Computed values

| compound | space group | system | theory | remark | result |
|---|---|---|---|---|---|
| a-InGaZnO (In:Ga:Zn = 2:1:1) | - | In atom (bonded to 6 O at 2.11 to 2.62 Å), quenched structure 6, no defects | r2SCAN | such values missed their lab check, which had only other elements; a learned potential made the glass | C_Q(¹¹⁵In) 320 MHz; electric-field-gradient (EFG) asymmetry η 0.66 |
| YVB4 | #55 | r2SCAN-relaxed structure, c < a < b | r2SCAN | - | resistivity–mean free path product for transport along a, constant-λ approximation 73.0 ×10⁻¹⁶ Ω m²; ρ₀λ product along b (constant mean free path approximation) 41.4 ×10⁻¹⁶ Ω m²; resistivity–mean free path product for transport along c, constant-λ approximation 31.6 ×10⁻¹⁶ Ω m²; ρ×λ figure of merit (constant mean free path, from the isotropic average of the conductivity tensor) 43.2 ×10⁻¹⁶ Ω m² |
| gas-phase protolysis Mo(CH2CHCH2)Cp(CO)2 + N2H4 → Mo(CH2CHCH2)(NH2NH)(CO)2 + CpH | - | - | PBE0-D3(BJ)//ωB97X-D3(BJ) | the same calculation in ωB97M-V missed its lab check on activation energies; the saddle lies below the separated products | enthalpy barrier at 298 K with respect to the free reactants on the singlet potential energy surface 128.1 kJ/mol |
| Ir(111) slab with a p(2×2) array of O adatoms in threefold fcc positions (¼ monolayer) | - | C atom (in CH3; bonded to 3 H, and to Ir of the surface; one of 2 alike) of reacted GaMe3 (split into CH3Ga (on Ir) and 2 × CH3 (on Ir)), at a coverage of 0.98/nm² | r2SCAN ΔSCF on r2SCAN+rVV10 geometries | its lab check passed, but had no case like this; other products may be lower | EB(C 1s) (EF = 0, calibrated to one experimental line) 282.62 eV |
| a-InGaZnO (In:Ga:Zn = 3:1:2) | - | O atom (bonded to 3 In and 1 Zn at 2.06 to 2.34 Å), quenched structure 3, no defects | LAK on r2SCAN geometries | such values missed their lab check; a learned potential made the glass | C_Q(¹⁷O) -1.73 MHz |
| second transition state in the aqueous cleavage of the Al-N bond of Al(OH)2(H2O)-NHAl(OH)2(H2O) (a cluster model of AlN) by H2O2 (keeping its O-O bond) | - | 3 further explicit waters, etchant at 1 mol/L, a path on which the metal first binds the new group; at this point: 2 H transfers | ωB97M-V/SMD//B3LYP-D4 | - | Al-N WBO (bond to leaving group) 0.43; IAO net charge q(Al) of the central atom 1.46 e; net atomic charge of the leaving N from IAO population analysis -1.05 e |
| amorphous SiO2 with 4.1 OH per nm² | - | reaction O-H* + Ru(tmm)(CO)3 → O-Ru(CO)3(tmm·H)* (Ru(tmm)(CO)3 = tricarbonyl(trimethylenemethane)ruthenium) at a full inhibitor layer of butanoic acid (bound by nPrCOOH + OH* → C4H7O2* + H2O; 3.4 per nm²), less one molecule per cell,, 1.45 nm² cell | optB88-vdW//r2SCAN+rVV10 | not checked against measurements; an unconfirmed saddle; one patch of a glass that a learned potential made; the slab has a lower form | transition-state level, with the zero of energy at the separated reactants 0.16 eV; transition-state energy relative to the adsorbed state 0.96 eV; ΔETS = ETS(with inhibitor) − ETS(without inhibitor), best site on each surface 0.26 eV |
| gaseous MoCp2(OH)2⁺ | - | doublet, cation of: bis(cyclopentadienyl)dihydroxomolybdenum | ωB97X-D3(BJ) | - | shortest Mo–C bond length (central atom to ligand) 2.313 Å; longest Mo–C distance from the central atom to a ligand 2.384 Å; molybdenum–oxygen distance (centre to ligand) 1.953 Å; ∠(Cp_cent–Mo–Cp_cent) 134 °; smallest angle subtended at Mo by a Cp centroid and O 104 °; max ∠(Cp–Mo–O) 109 ° |